{"formula": "4H-SiC", "case": "B atom occupying a C lattice site next to a P atom occupying a C lattice site (BC–PC), 4H polytype, charge 0, on the C site with 4 Si at 1.89 Å and the C site with 4 Si at 1.88 to 1.90 Å, atom: P with 4 Si at 2.14 to 2.15 Å, part of the defect", "xc": "PBEsol ΔSCF on r²SCAN geometries", "remark": "such values missed their lab check, which had only other elements", "P 2p core-level shift with respect to P_Si in the +1 charge state [eV]": -3.35}